DFT results

According to RPBE//r2SCAN+rVV10, the reaction O-H* + O-B(OiPr)2* → (O)2B(OiPr)* + iPrOH (later ligand exchange; following O-H* + B(OiPr)3 → O-B(OiPr)2* + iPrOH; the grafted B is bonded to one O of the surface) on a-SiO2 (4.1 OH/nm²) (in-plane supercell area of 1.45 nm²) (remark: r2SCAN+rVV10 missed its lab check on barriers; one patch of a glass that a learned potential made) has an activation barrier of 1.01 eV, a reverse barrier (from the adsorbed products) of 0.34 eV and an overall barrier (largest rise from any state to a later one, desorption included) of 1.01 eV.